First-principles data

Compound, Space group, Case, Theory, Remark, Defect formation energy E^f for a mid-gap Fermi level [eV]
monoclinic Y₄GeTe₄, C2/m, "point defect V_Te, most favourable growth environment for this defect, position 4i, (x, y, z) = (0.4, 0, 0.6)", r2SCAN+rVV10 with HSE06 band edges, further charges may be stable, 1.74
orthorhombic GeAsSe, Pnna, "point defect Br_Se, at the chemical potential limit most favorable to the defect", r2SCAN+rVV10 with HSE06 band edges, further charges may be stable, 1.14
orthorhombic CsSmSiS₄, P2₁2₁2₁, "point defect V_S, Wyckoff 4a (0.11, 0.25, 0.85), at the chemical potential limit that most favors the defect", r2SCAN+rVV10 with HSE06 band edges, -, 1.58
MgScGaO4, Imma, "Ga on Sc's site, in the growth that favours it most", r2SCAN with HSE06 band edges, -, -0.10
tetragonal LaZnPO, P4/nmm, "point defect La_Zn, at the chemical potential limit most favorable to the defect", r2SCAN with HSE06 band edges, further charges may be stable, 2.58
AgMg2InTe4, I-42m, "Li on Mg's site, in the growth that favours it most", r2SCAN+rVV10 with HSE06 band edges, -, 0.21
chalcopyrite CuBSe₂, -, "point defect As_Se, at the chemical potential limit most favorable to the defect", r2SCAN with HSE06 band edges, -, 0.38
tetragonal AgMg₂GaS₄ (silver magnesium gallium sulfide), I4̄2m, "point defect Mg_Ag, at the chemical potential limit most favorable to the defect", r2SCAN with HSE06 band edges, further charges may be stable, 0.23